Simulation summary

| Crystal | Symmetry | System | Theory | Remark | Result |
|---|---|---|---|---|---|
| Bi₂MgSnO₆ | R3, #146 | - | r2SCAN meta-GGA | signs depend on the cell's orientation | electronic term of the EO tensor element r51 1.18 pm/V; electronic term of the EO tensor element r13 1.12 pm/V; electronic term of the EO tensor element r33 0.52 pm/V; electronic term of the EO tensor element r22 0.59 pm/V; electronic term of the EO tensor element r11 0.22 pm/V; electronic term of the EO tensor element r41 0.00 pm/V |
| GdCuO₃ | R3̄c, #167 | - | r2SCAN meta-GGA | - | energy above the convex hull 44 meV atom⁻¹; cohesive energy (E_coh) 5.49 eV per atom; density ρ 8.24 g/cc |
| BiCuZrS₄ | Imma, #74 | p-type conduction | HSE06 + spin-orbit coupling | - | peak τ-scaled power factor σS²/τ at 300 K 8.2 ×10¹⁰ W/(m K² s); peak τ-scaled power factor σS²/τ at 600 K 23 ×10¹⁰ W/(m K² s); peak τ-scaled power factor σS²/τ at 900 K 37 ×10¹⁰ W/(m K² s) |
| AuS | C2/m | at 300 K | r2SCAN+rVV10 | - | median phonon mean free path for heat conduction 50 nm; median group velocity vg of the heat carriers 1.7 km s⁻¹; κ-weighted median phonon relaxation time 29 ps |